Simulation summary

Task: estimate the rev-vdW-DF2 result for subsurface N (interstitial) at stepped Rh(211) (least tightly bound of 4 adsorbed N per cell (5.6 per nm²), incorporated at its most favorable site up to 2.15 Å into the slab, with the others kept on the surface).
Answer: vibrational wavenumber of N in the frozen host (lowest of its three modes) 568 cm-1, frequency ν of the second stiffest of the three localized N modes with the host held fixed 615 cm-1 and N vibrational frequency (highest of three modes, frozen lattice) 673 cm-1